the aqueous conversion of [FeF4(H2O)2]⁻ (octahedral, sextet) to [FeF4]⁻ (tetrahedral, sextet) (balanced by liquid water) was studied in ωB97M-V/SMD//B3LYP-D4 with no outer waters (remark: not checked against measurements), where its standard Gibbs energy change at 25 °C equals -1.9 kJ/mol. the aqueous conversion of [Ce(HO2)2(H2O)5]²⁺ (distorted tricapped trigonal prismatic, singlet, ligand bound by 2 O and 2 OH, protonated at coordinated O ×2) to [Ce(HO2)2(H2O)4]²⁺ (dodecahedral, singlet, ligand bound by 2 O and 2 OH, protonated at coordinated O ×2) (balanced by liquid water; ligand, in any protonation state: peroxide) was studied in LC-ωPBE-D3(BJ)/SMD//B3LYP-D4 with no outer waters (remark: not checked against measurements), where its standard Gibbs energy change at 25 °C equals -5.8 kJ/mol. the aqueous conversion of [Cu(C5H7NO4)(H2O)3] (square pyramidal, doublet, ligand bound by 1 amine N and 1 carboxyl O) to [Cu(C5H7NO4)(H2O)] (square planar, doublet, ligand bound by 1 amine N and 2 carboxyl O) (balanced by liquid water; ligand, in any protonation state: L-glutamate) was studied in LC-ωPBE-D3(BJ)/SMD//B3LYP-D4 with no outer waters (remark: not checked against measurements), where its standard Gibbs energy change at 25 °C equals -6.2 kJ/mol. Within ωB97M-V/SMD//B3LYP-D4 with no outer waters, the aqueous conversion of [Cd(C2H7NO)(H2O)4]²⁺ (octahedral, singlet, ligand bound by 1 alcohol OH and 1 amine N, protonated at coordinated alcohol O) to [Cd(C2H7NO)(H2O)5]²⁺ (octahedral, singlet, ligand bound by 1 amine N, protonated at alcohol O) (balanced by liquid water; ligand, in any protonation state: ethanolamine) (remark: not checked against measurements) is found to have a standard Gibbs energy change at 25 °C of 17.5 kJ/mol. Within r2SCAN-D4/SMD//B3LYP-D4 with no outer waters, the aqueous conversion of [Co(HO2)(OH)(H2O)4] (octahedral, quartet, ligand bound by 1 O, protonated at O) to [Co(H2O2)(OH)2(H2O)2] (trigonal bipyramidal, quartet, ligand bound by 1 OH, protonated at O and coordinated O) (balanced by liquid water; ligand, in any protonation state: peroxide) (remark: not checked against measurements) is found to have a standard Gibbs energy change at 25 °C of 10.8 kJ/mol. Within PBE0-D3(BJ)/SMD//B3LYP-D4 with no outer waters, the aqueous conversion of [Ce(SO4)2(OH)(H2O)5]²⁻ (dodecahedral, doublet, ligand bound by 2 sulfuryl O) to [Ce(SO4)2(OH)(H2O)4]²⁻ (dodecahedral, doublet, ligand bound by 3 sulfuryl O) (balanced by liquid water; ligand, in any protonation state: sulfate) (remark: not checked against measurements) is found to have a standard Gibbs energy change at 25 °C of -15.0 kJ/mol. Within ωB97M-V/SMD//B3LYP-D4 with 12 explicit outer waters and a learned potential's vibrations, the aqueous conversion of [Ce(C2H3O2)(OH)(H2O)5]⁺ (dodecahedral, doublet, ligand bound by 2 carboxyl O) to [Ce(C2H3O2)(OH)(H2O)6]⁺ (capped square antiprismatic, doublet, ligand bound by 2 carboxyl O) (balanced by liquid water; ligand, in any protonation state: acetate) (remark: not checked against measurements; unsure by about 10 kJ/mol) is found to have a standard Gibbs energy change at 25 °C of 1.0 kJ/mol. Within LC-ωPBE-D3(BJ)/SMD//B3LYP-D4 with no outer waters, the aqueous conversion of [Ta(HCO3)(OH)4(H2O)] (distorted octahedral, singlet, ligand bound by 1 O, protonated at O) to [Ta(CO3)(OH)3(H2O)] (octahedral, singlet, ligand bound by 2 O) (balanced by liquid water; ligand, in any protonation state: carbonate) (remark: not checked against measurements) is found to have a standard Gibbs energy change at 25 °C of -7.4 kJ/mol. Within PBE0-D3(BJ)/SMD//B3LYP-D4 with no outer waters, the aqueous conversion of [Ca(C3H2O4)(H2O)7] (square antiprismatic, singlet, ligand bound by 1 carboxyl O) to [Ca(C3H2O4)(H2O)5] (pentagonal bipyramidal, singlet, ligand bound by 2 carboxyl O) (balanced by liquid water; ligand, in any protonation state: malonate) (remark: not checked against measurements) is found to have a standard Gibbs energy change at 25 °C of -8.3 kJ/mol. the aqueous conversion of [Cu(C2H2O2S)(H2O)2]⁻ (T-shaped, singlet, ligand bound by 1 thiol S) to [Cu(C2H2O2S)(H2O)]⁻ (T-shaped, singlet, ligand bound by 1 carboxyl O and 1 thiol S) (balanced by liquid water; ligand, in any protonation state: thioglycolate) was studied in ωB97M-V/SMD//B3LYP-D4 with 12 explicit outer waters and a learned potential's vibrations (remark: not checked against measurements; unsure by about 10 kJ/mol), where its standard Gibbs energy change at 25 °C equals 12.0 kJ/mol. the aqueous conversion of [In(C2H8N2)(H2O)4]³⁺ (octahedral, singlet, ligand bound by 2 amine N) to [In(C2H9N2)(OH)(H2O)4]³⁺ (octahedral, singlet, ligand bound by 1 amine N, protonated at amine N) (balanced by liquid water; ligand, in any protonation state: ethylenediamine) was studied in ωB97M-V/SMD//B3LYP-D4 with 12 explicit outer waters and a learned potential's vibrations (remark: not checked against measurements; unsure by about 10 kJ/mol), where its standard Gibbs energy change at 25 °C equals 4.0 kJ/mol. Within ωB97M-V/SMD//B3LYP-D4 with 12 explicit outer waters and a learned potential's vibrations, the aqueous conversion of [Zn(C4H2O4)(H2O)5] (octahedral, singlet, ligand bound by 1 carboxyl O) to [Zn(C4H2O4)(H2O)3] (trigonal bipyramidal, singlet, ligand bound by 2 carboxyl O) (balanced by liquid water; ligand, in any protonation state: maleate) (remark: not checked against measurements; unsure by about 10 kJ/mol) is found to have a standard Gibbs energy change at 25 °C of 17.0 kJ/mol. the aqueous conversion of [Co(C3H2O4)(H2O)4] (octahedral, quartet, ligand bound by 2 carboxyl O) to [Co(C3H2O4)(H2O)5] (octahedral, quartet, ligand bound by 1 carboxyl O) (balanced by liquid water; ligand, in any protonation state: malonate) was studied in LC-ωPBE-D3(BJ)/SMD//B3LYP-D4 with no outer waters (remark: not checked against measurements), where its standard Gibbs energy change at 25 °C equals 25.8 kJ/mol. the aqueous conversion of [WO2Cl(OH)3]²⁻ (distorted octahedral, singlet) to [WO3Cl(OH)]²⁻ (trigonal bipyramidal, singlet) (stoichiometry completed with H₂O(l)) was studied in ωB97M-V/SMD//B3LYP-D4 with no outer waters (remark: not checked against measurements), where its standard Gibbs energy change at 25 °C equals 9.4 kJ/mol. Within LC-ωPBE-D3(BJ)/SMD//B3LYP-D4 with no outer waters, the aqueous conversion of [Sb(C2H6O7P2)(OH)(H2O)] (seesaw, singlet, ligand bound by 2 phosphoryl O, protonated at alcohol O and phosphoryl O ×2) to [Sb(C2H5O7P2)(H2O)2] (square pyramidal, singlet, ligand bound by 1 alcohol O and 2 phosphoryl O, protonated at phosphoryl O ×2) (balanced by liquid water; ligand, in any protonation state: 1-hydroxyethane-1,1-diphosphonate) (remark: not checked against measurements) is found to have a standard Gibbs energy change at 25 °C of 8.6 kJ/mol. the aqueous conversion of [Co(SO4)(OH)(H2O)4]⁻ (octahedral, quartet, ligand bound by 1 sulfuryl O) to [Co(SO4)(OH)(H2O)2]⁻ (tetrahedral, quartet, ligand bound by 1 sulfuryl O) (balanced by liquid water; ligand, in any protonation state: sulfate) was studied in PBE0-D3(BJ)/SMD//B3LYP-D4 with no outer waters (remark: not checked against measurements), where its standard Gibbs energy change at 25 °C equals -4.0 kJ/mol.